DFT results

* non-crystalline SiO₂ with 4.1 surface OH groups per square nanometer, reaction O-H* + Ru(tmm)(CO)3 → O-Ru(CO)3(tmm·H)* (Ru(tmm)(CO)3 = tricarbonyl(trimethylenemethane)ruthenium) at a full inhibitor layer of 1,2,4-triazole (bound by triazole + OH* → C2H2N3* + H2O; 3.4 per nm²), less one molecule per cell,, at a gas pressure of 10 Pa, in a 1.45 nm² simulation cell: transition-state theory on HSE06-D3(BJ)//r2SCAN+rVV10 (remark: not checked against measurements; one patch of a glass that a learned potential made; the slab has a lower form; with estimated vibrations) Arrhenius activation energy referenced to the adsorbed state at 250 °C 1.58 eV, decadic logarithm of the rate coefficient in s⁻¹ for reaction out of the adsorbed state at 250 °C -2.4, log10 of the back-reaction rate constant in s⁻¹ at 250 °C 2.8, log10 of the site-normalized forward reaction rate in s⁻¹ at 250 °C, treating the reaction as irreversible -10.2
* elementary step MoOBr* + * → MoO* + Br* on Mo₃Si(110) with Si termination: harmonic transition-state theory on r2SCAN+rVV10//rev-vdW-DF2 (remark: the same calculation in rev-vdW-DF2 missed its lab check on barriers) log10(kf/s⁻¹) at 200 °C 4.1, log10(kf/s⁻¹) at 300 °C 5.5, log10(kf/s⁻¹) at 400 °C 6.5, log10 of the reverse rate constant in s⁻¹ at 300 °C, per site at unit coverages 11.6
* InGaZnO4 (P2/m), W on In's site, with its cations ordered, on the In site with 6 O neighbours at a mean 2.19 Å, net spin 1 μB at charge +2 and 2 μB at charge +1: HSE06 + one-dimensional multiphonon theory (remark: other routes probably dominate; such values missed their lab check badly, and real capture can be far faster) direct MPE electron capture cross section at 300 K (initial charge +2) 1.2e-15 cm², direct MPE electron capture cross section at 150 K (initial charge +2) 1.1e-15 cm², direct MPE electron capture cross section at 450 K (initial charge +2) 1.3e-15 cm², electron trapping coefficient at 300 K via direct multiphonon emission, trap charge state +2 prior to capture 2.7e-08 cm³/s, activation energy of the electron capture cross-section near 300 K, charge state +2 0.01 eV
* amorphous silicon oxycarbide with 9% C and no H (modelled as Si42C10O64), one Kr atom, at one cell's bottleneck, in a ring of 7 Si and 7 O atoms, centred 2.28 Å from the nearest atom of the undisturbed glass, closest contact Kr to O 2.65 Å: r2SCAN on r2SCAN+rVV10 geometries (remark: not checked against measurements; the glass is a bond-switching model) Ea for permeation (highest transition state on the easiest route through the glass vs. the free gas) 1.91 eV, diffusion barrier (highest point on the lowest-barrier path through the glass, relative to the lowest-energy site) 2.00 eV